Bi$_{3}$(Se$_{2}$O$_{5}$)(SeO$_{3}$)$_{3}$F (P2$_{1}$); r²SCAN; bulk modulus: 31 GPa
MgSn$_{3}$ (Pm$\bar{3}$m); r2SCAN+rVV10; bulk modulus: 53 GPa
Ag$_{16}$Cu$_{8}$IrP$_{7}$Se$_{32}$ (P1); r²SCAN; bulk modulus: 40 GPa
RuAuBe$_{2}$ (P4/mmm); r²SCAN; bulk modulus: 180 GPa